Calculated properties

crystal; symmetry; system; functional; electron affinity [eV]
HgCd2S2Te; P3m1; (11-20) surface plane, 8.6 Å thick layer; DFT-PBEsol; 4.41